unsupported w-ZnO(0001) film (P6_3mc, 6 cation layers), 2×2 supercell, 2 OH⁻ adsorbed on the positive surface and as many H⁺ on the negative surface per 36 Å² cell by r²SCAN+rVV10 (remark: not checked against measurements; sensitive to the arrangement of H; the k-mesh can miss a band edge) -> electron affinity (from the bulk band edge, polarization's positive face) 3.14 eV, electron affinity (from the bulk band edge, polarization's negative face) 3.66 eV
free-standing (110)-cut membrane of rutile-structured TiO<sub>2</sub> (P42/mnm) comprising 6 cationic layers, bare 2×1 supercell of 38 Å² with 2 Gd substituting for Ti and 1 O vacancy, dopants in cation layer 2 from the surface by one-shot HSE06 on r²SCAN+rVV10 orbitals and geometries (remark: not checked against measurements; one-shot gaps come out too wide in this compound; the k-mesh can miss a band edge; 4f levels left out) -> electron affinity (face near the dopants) 4.63 eV, electron affinity (far face) 4.36 eV, calculated band gap (counting any surface states) 4.02 eV